DFT results

- LaAsSe(001) surface [Pnma, no. 62]: r²SCAN+rVV10 surface energy 0.60 J/m2
- Mg3InGaSn3Sb8(110) surface [P-4, no. 81]: r2SCAN surface energy 0.49 J/m2
- GeSbTe(01-13) surface [P3m1, no. 156]: r2SCAN surface energy 0.28 J/m2
- wurtz-kesterite copper zinc silicon sulfide(032) surface: r2SCAN (remark: may be polar) surface energy 0.48 J/m2
- CrV3N4(11-20) surface [P-6m2, no. 187], no spin: r2SCAN surface energy 3.31 J/m2
- BeGa2O4(110) surface [I-4, no. 82]: r2SCAN (remark: may be polar) surface energy 1.85 J/m2
- strontium lutetium oxide (SrLu2O4) [Cmcm, no. 63], (110) slab: r2SCAN surface energy 1.27 J/m2
- Mn5Pt7 [Pmmm], (111) surface: r2SCAN surface energy 1.90 J/m2
- ordered MgHf0.5Zr1.5N3(10-1) surface [C2/m, no. 12]: r2SCAN surface energy 1.41 J/m2
- Cs2In2Sb2I(105) surface [I4/mmm, no. 139]: r²SCAN+rVV10 surface energy 0.28 J/m2
- Hg3Cd3In(112) surface [I4mm, no. 107]: r2SCAN surface energy 0.38 J/m2
- Hf2AlSi2(110) surface [Immm, no. 71]: r2SCAN surface energy 1.49 J/m2